Computed values

- BaGe (barium monogermanide) (space group I41/amd, tetragonal): DFT-r2SCAN perceptual lightness L* 70, a* 6, CIE 1976 b* coordinate -7, chroma C* 9
- intermetallic Li8Pb3 (space group R-3m, rhombohedral): DFT-r2SCAN perceptual lightness L* 65, a* 16, CIE 1976 b* coordinate -15, chroma C* 22
- ruthenium zinc germanide (Ru2ZnGe) (space group Fm-3m, cubic): DFT-r2SCAN perceptual lightness L* 67, a* -6, CIE 1976 b* coordinate -13, chroma C* 14
- intermetallic ZrPdPtZn (space group I-4m2, tetragonal): DFT-r2SCAN perceptual lightness L* 77, a* -2, CIE 1976 b* coordinate 2, chroma C* 3
- yttrium hafnium niobium nitride (Y2HfNbN4) (space group P2/m, monoclinic): DFT-r2SCAN perceptual lightness L* 80, a* -2, CIE 1976 b* coordinate 38, chroma C* 38
- intermetallic CaAg2Ga5 (space group Immm, orthorhombic): DFT-r2SCAN perceptual lightness L* 88, a* -1, CIE 1976 b* coordinate 1, chroma C* 1
- titanium palladium arsenide (Ti2PdAs2) (space group P63/mmc, hexagonal): DFT-r2SCAN perceptual lightness L* 76, a* -3, CIE 1976 b* coordinate 7, chroma C* 8
- intermetallic Cr2RhPt (space group I-4m2, tetragonal): DFT-r2SCAN perceptual lightness L* 84, a* -1, CIE 1976 b* coordinate 4, chroma C* 4
- ordered VMnFeGe0.5Si0.5 (space group P-4m2, tetragonal): DFT-r2SCAN perceptual lightness L* 84, a* 2, CIE 1976 b* coordinate -2, chroma C* 3
- HfNiIrSn (space group F-43m): DFT-r2SCAN perceptual lightness L* 71, a* 3, CIE 1976 b* coordinate -2, chroma C* 4
- intermetallic Zr2Cu (space group C2/m, monoclinic): DFT-r2SCAN perceptual lightness L* 81, a* 3, CIE 1976 b* coordinate 1, chroma C* 3
- scandium palladium tin oxide (Sc4PdSnO) (space group Cmcm, orthorhombic): DFT-r2SCAN perceptual lightness L* 76, a* 0.00, CIE 1976 b* coordinate 7, chroma C* 7
- palladium tin phosphide (Pd3Sn2P) (space group Cmc21, orthorhombic): DFT-r2SCAN perceptual lightness L* 80, a* 0.00, CIE 1976 b* coordinate 2, chroma C* 2
- lanthanum titanium aluminum germanide (LaTiAlGe2) (space group I-4m2, tetragonal): DFT-r2SCAN perceptual lightness L* 76, a* 1, CIE 1976 b* coordinate 9, chroma C* 9
- Ti4GaP (space group P4/mcc): DFT-r2SCAN perceptual lightness L* 79, a* -1, CIE 1976 b* coordinate 7, chroma C* 7
- Mg4PdAg5 (space group C2/m): DFT-r2SCAN perceptual lightness L* 88, a* 10, CIE 1976 b* coordinate 7, chroma C* 12
- ZrCuIn (space group F-43m): DFT-r2SCAN perceptual lightness L* 76, a* -4, CIE 1976 b* coordinate 3, chroma C* 5
- neodymium palladium antimonide (NdPdSb) (space group P63/mmc, hexagonal): DFT-r2SCAN perceptual lightness L* 73, a* 3, CIE 1976 b* coordinate 9, chroma C* 10
- intermetallic SrZnAl (space group Cmce, orthorhombic): DFT-r2SCAN perceptual lightness L* 79, a* 8, CIE 1976 b* coordinate 31, chroma C* 32
- intermetallic TiRh2Zn (space group Fm-3m, cubic): DFT-r2SCAN perceptual lightness L* 73, a* 9, CIE 1976 b* coordinate -11, chroma C* 15
- STe2Y6 (space group C2/m, monoclinic): r2SCAN+rVV10 perceptual lightness L* 74, a* -1, CIE 1976 b* coordinate 9, chroma C* 9
- zirconium cobalt silicide (Zr2Co2Si) (space group C2/c, monoclinic): DFT-r2SCAN perceptual lightness L* 80, a* 1, CIE 1976 b* coordinate 7, chroma C* 7
- Ag3Zn7Ga (space group P3m1): DFT-r2SCAN perceptual lightness L* 92, a* 0.00, CIE 1976 b* coordinate -1, chroma C* 1
- lanthanum zinc oxide (La4Zn2O) (space group I4/mmm, tetragonal): DFT-r2SCAN perceptual lightness L* 82, a* -5, CIE 1976 b* coordinate 3, chroma C* 6
- ordered Hf0.5Ti0.5NiCuAl (space group P-4m2, tetragonal): DFT-r2SCAN perceptual lightness L* 71, a* -1, CIE 1976 b* coordinate -2, chroma C* 2
- Ca3Cu4Ge4 (space group Immm): DFT-r2SCAN perceptual lightness L* 73, a* 1, CIE 1976 b* coordinate 7, chroma C* 7
- scandium niobium rhodium boride (Sc2NbRh5B2) (space group P4/mbm, tetragonal): DFT-r2SCAN perceptual lightness L* 77, a* 0.00, CIE 1976 b* coordinate 0.00, chroma C* 0.00
- intermetallic CaScGa2 (space group P4/mmm, tetragonal): DFT-r2SCAN perceptual lightness L* 81, a* -3, CIE 1976 b* coordinate 1, chroma C* 3
- Hf4AuC2Bi (space group P-6m2): DFT-r2SCAN perceptual lightness L* 78, a* -3, CIE 1976 b* coordinate 14, chroma C* 14
- yttrium nickel rhodium germanide (YNiRhGe2) (space group P4/nmm, tetragonal): DFT-r2SCAN perceptual lightness L* 76, a* -3, CIE 1976 b* coordinate 1, chroma C* 3
- HfPt5Si (space group P4/mmm): DFT-r2SCAN perceptual lightness L* 80, a* 4, CIE 1976 b* coordinate -3, chroma C* 5
- MgPdP (space group P-62m): DFT-r2SCAN perceptual lightness L* 61, a* -8, CIE 1976 b* coordinate -12, chroma C* 15